First-principles data

When CuCrIrO$_{6}$ (Cc) is calculated with r2SCAN+U, the magnetization M is 0.00 μB/atom.
When Ag$_{4}$Au$_{4}$Ga (I4/mmm) is calculated with r²SCAN, the reflectance at a wavelength of 450 nm is 57 %, the reflectance at a wavelength of 550 nm is 77 %, the reflectance at a wavelength of 633 nm is 85 % and the reflectance at a wavelength of 650 nm is 86 %.
When CaZn$_{5}$ (P6/mmm) is calculated with r²SCAN, the Ca-site V$_{zz}$ is 0.88 ×10²¹ V/m², the EFG asymmetry parameter η at the Ca site is 0.00, the magnitude of e²qQ/h at the Ca site is 0.870 MHz and the position of the highest-frequency peak in the calcium NQR spectrum is 0.186 MHz.
When NaTlCdCl4 (P21/m) is calculated with r2SCAN+rVV10, the Na-site V$_{zz}$ is -0.62 ×10²¹ V/m², the EFG asymmetry parameter η at the Na site is 0.14, the magnitude of e²qQ/h at the Na site is 1.57 MHz, the position of the highest-frequency peak in the sodium NQR spectrum is 0.786 MHz, the Tl-site V$_{zz}$ is -7.90 ×10²¹ V/m² and the EFG asymmetry parameter η at the Tl site is 0.63.
When CsH$_{2}$PO$_{3}$Se (Cm) is calculated with r2SCAN shifted to the HSE06 gap, the optical absorption edge at 1 μm⁻¹ (direct transitions only) is 5.16 eV, the calculated absorption edge offset above E$_{g}$ is 0.09 eV, the optical absorption edge at 10 μm⁻¹ (direct transitions only) is 6.03 eV, the 589 nm absorption coefficient due to k-conserving transitions is 0.00 per μm and the ideal PCE at 0.5 μm absorber thickness (direct transitions only) is 0.0 %.
When Y$_{2}$TiCo$_{2}$ (Immm) is calculated with r²SCAN, the formation energy is -0.08 eV/atom.
We ran r²SCAN on RhAu$_{2}$Sn$_{4}$ (C2/m) and found that its ε$_{2}$^inter(3 eV) is 14 and its ε$_{2}$^inter(5 eV) is 5.0.
We ran r²SCAN on Tm$_{3}$B$_{5}$O$_{12}$ (Pmna) and found that its mean atoms-in-molecules (AIM) charge on Tm is 2.25 e, its mean atoms-in-molecules (AIM) charge on B is 2.43 e and its mean atoms-in-molecules (AIM) charge on O is -1.58 e.